r2SCAN predicts that a (001)-oriented surface of parakeldyshite (Na2ZrSi2O7) has a surface formation energy of 1.01 J/m2.

RPBE predicts that YGe3(131) surface in Cmcm, no. 63 has a RPBE molecular adsorption energy of N2 of -0.23 eV.